DFT results

VMnB$_4$ [P6mm] was studied in r2SCAN meta-GGA (remark: the magnetic order is undecided), where its net moment equals 0.1 μB/atom. Within HSE06 hybrid DFT, Ba$_2$SrWO$_6$ [F$\bar{4}$3m] is found to have a calculated least direct gap of 4.12 eV. hexagonal Co₃TbB₂ [No. 191] was studied in r2SCAN meta-GGA (remark: 4f moments left out), where its lead of parallel spins with both orders on one structure equals -17.2 meV per magnetic atom, its change of the lead of parallel spins for each 1% more volume equals -1.06 meV per magnetic atom, its size of the moments with parallel spins over that in the opposed order equals 0.67 and its excess volume of parallel spins over the opposed order equals -0.37 %. Within r2SCAN meta-GGA, Cs15Fe2O3 [P321] is found to have a density of 1.88 g/cm³, an energy above competing phases of 48 meV/atom, a cohesive energy of 1.91 eV/atom and a states at Fermi level of 0.72 per eV per atom.